First-principles data

Fe$_2$SrSi$_2$ (space group I4/mmm, No. 139) / r2SCAN+SOC / m$_L$(Fe) with spins along the c direction 0.046 Bohr magnetons / local orbital moment on Fe for spin quantisation along the a axis 0.065 Bohr magnetons
olivine-type Mg$_2$SiS$_4$ (space group Pnma, No. 62), antisite Mg on the Si sublattice / r2SCAN with HSE06 band edges / (2+/3+) triple donor level above the valence band 0.20 eV
Ag$_2$TeS (space group Cmc2$_1$, No. 36) / r2SCAN+SOC (remark: The undoped crystal's own electrons and holes change the coefficient by 10 μV/K or more up to 10²⁰ per cm³ at 300 K, up to 10²⁰ at 600 K and up to 10²¹ at 900 K, and the second set's often at heavier doping and lower temperature too. Those values, of which some even have their sign reversed, hang on the overlap, and on giving electrons and holes the same relaxation time. r2SCAN can close a real gap. HSE06 gives these bands no gap) / undoped thermopower at 600 K with ∇T along a -2 uV/K
AuPdCa$_4$ (space group C2/c, No. 15) / DFT-r2SCAN / magnitude of e²qQ/h at the Au site 111 MHz / position of the highest-frequency peak in the gold NQR spectrum 55.9 MHz
CaSr$_2$S$_3$ (space group P$\bar{3}$m1, No. 164), holes in the valence band / HSE06+SOC / highest power factor normalised by the relaxation time at 600 K 27 ×10¹⁰ W/(m K² s) / highest power factor normalised by the relaxation time at 900 K 47 ×10¹⁰ W/(m K² s)
Y$_4$GeO$_8$ (space group Pnma, No. 62), Al substitutional on Ge, in the growth that favours it most / r2SCAN with HSE06 band edges (remark: further charges may be stable) / formation energy with the Fermi level at midgap -0.05 eV
SnAuSe$_2$ (space group R$\bar{3}$m, No. 166), 197Au Mössbauer spectrum / DFT-r2SCAN / electric quadrupole splitting at the gold nucleus 0.23 mm/s / Au-site V$_{zz}$ 2.16 ×10²¹ V/m² / Au-site field-gradient asymmetry parameter 0.00
AlFeMnS$_4$ (space group P4$_1$22, No. 91) / r2SCAN+SOC / m$_L$(Mn) with spins along the c direction 0.006 Bohr magnetons / m$_L$(Fe) with spins along the c direction 0.037 Bohr magnetons / local orbital moment on Mn for spin quantisation along the a axis 0.006 Bohr magnetons / local orbital moment on Fe for spin quantisation along the a axis 0.037 Bohr magnetons
low-temperature Ir$_2$LaSi$_2$ / DFT-r2SCAN / magnitude of e²qQ/h at the Ir site 143 MHz / position of the highest-frequency peak in the iridium NQR spectrum 71.7 MHz
HgBaCs$_2$Br$_6$ (space group P2$_1$/c, No. 14) / r2SCAN+rVV10 / Hg-site V$_{zz}$ -2.33 ×10²¹ V/m² / Hg-site field-gradient asymmetry parameter 0.62 / magnitude of e²qQ/h at the Hg site 21.8 MHz / position of the highest-frequency peak in the mercury NQR spectrum 11.6 MHz
amorphous GeTeSe (atomic ratio Ge:Te:Se = 8:27:65) / r2SCAN with HSE06's shift / calculated Tauc bandgap E$_g$ 1.200 eV
Ir$_4$RhY$_2$B$_4$ (space group Fmmm, No. 69) / DFT-r2SCAN / Rh-site V$_{zz}$ -4.75 ×10²¹ V/m²
eulytine-type Bi$_4$Ge$_3$O$_{12}$, Ge vacancy / r2SCAN with HSE06 band edges / unpaired-spin count for q = +4 2
InBi$_2$Tl$_3$Te$_6$ (space group C2/m, No. 12) / r2SCAN+rVV10 / Bi-site V$_{zz}$ 0.49 ×10²¹ V/m² / Bi-site field-gradient asymmetry parameter 0.89 / magnitude of e²qQ/h at the Bi site 5.00 MHz / position of the highest-frequency peak in the bismuth NQR spectrum 0.777 MHz
amorphous SiO$_2$ covered by BeMn / DFT-r2SCAN (remark: a learned potential made the glass) / work of adhesion W$_{ad}$ for rigid separation 1.422 J/m2
hexagonal ZnS(0001)A [4H polytype] on CeO$_2$(111) / r2SCAN+rVV10 with HSE06 band edges / valence band offset of ZnS with respect to CeO$_2$ 1.73 eV / conduction band offset of ZnS with respect to CeO$_2$ 1.70 eV